According to HISS, an O vacancy with added F near the interface of SiO2 on the polar faces of 4H-SiC (0.7 Å into the amorphous SiO2 from interface 2, the C face, (000-1), of 4H-SiC against SiO2) (remark: one site in one model; not checked against measurements) has a dissociation energy for release of a free F atom, defect charge q = +1 in both initial and final states of 5.05 eV. According to PBEsol on r²SCAN geometries, interstitial Ag in amorphous Al2O3 (in charge state +1, EF = (E_VBM + E_CBM)/2, averaged over the most favourable site per cell) (remark: not checked against measurements; a learned potential made the glass; the glass settled further in some cells) has a solution energy with bulk silver as the reference state of 1.75 eV and a solution energy relative to a free silver atom of -1.34 eV. According to TASK on r²SCAN geometries, AlAs (F-43m) with Te on 6.25% of the As sites (1.4×10²¹ cm⁻³) (periodic array of neutral dopants, at the undoped r2SCAN lattice, no spin-orbit coupling) (remark: the same calculation in HSE06 missed its lab check) has a Fermi energy EF above the valence-band maximum (VBM) of 2.894 eV, an optical m* for n-type carriers of 0.405 m₀ and an unscreened free-carrier plasma energy of 2.16 eV. According to RPBE on r²SCAN geometries, Re migration by the vacancy mechanism in CuAl2 [I4/mcm] (on Al's site, paired with a vacancy of Al) (remark: not checked against measurements; activation energies built on it missed their lab check) has a migration energy in the (110) plane of 1.14 eV, an Em (3D), upper bound of 1.19 eV and a highest transition-state energy among the impurity hops, referenced to the ground-state impurity–vacancy complex of 1.14 eV. According to TASK, a vacant N site near the interface of Si3N4 on both polar faces of GaN (a-Si3N4/GaN(000-1) N-face, interface 2, 3.7 Å into the a-Si3N4, site bonded to 3 Si) (remark: one site in one model; one charge is only metastable; the glass itself may hold the carrier; includes a wider rearrangement of the stack; not converged with the cell's size; the same calculation in HSE06 missed its lab check) has an E(+3/+2) − EV, with EV of GaN of 0.47 eV and an E(+2/+1) − EV, with EV of GaN of 0.32 eV. At the harmonic transition-state theory on r²SCAN+rVV10//rev-vdW-DF2 level, the reaction CoCl2* → CoCl* + Cl* on Co/Si-terminated CoSi(100) precovered with 15.4 H per nm² (1.17 nm² cell) (remark: the same calculation in rev-vdW-DF2 missed its lab check on clean surfaces' barriers; the barrier may be too high, as the path starts above the reactants' lowest state; the energy of spin polarization is rev-vdW-DF2's; the slab's lower magnetic state isn't used; may be off by tenths of an eV, from the treatment of spin) shows a log10(kf/s⁻¹) at 200 °C of 1.0, a log10(kf/s⁻¹) at 300 °C of 3.1 and a log10(kf/s⁻¹) at 400 °C of 4.6. According to HSE06, Se on Si's site next to Sn on Si's site in diamond cubic Si [Fd-3m] (net spin 1 μB at charge +1 and 0 μB at charge 0) has a mass-weighted displacement ΔQ between charge states +1 and 0 of 0.41 amu^½ Å and a peak atomic displacement for the +1/0 charge-state pair of 0.03 angstrom. According to DD-PBE0 on HSE06 geometries, the Ta-Zn pair (Ta_{Sn}–Zn_{Sn}) in cassiterite (SnO2) (charge +1, spin 1, about C1 symmetry, nucleus: Ta with 6 O at 1.86 to 2.09 Å, part of the defect, 4.9 Å from the atom with the most spin) (remark: transition-metal guests' couplings missed their lab check; the isotropic part lacks core polarization) has a ¹⁸¹Ta anisotropic hyperfine parameter b (A∥ = a + 2b) of -0.07 MHz.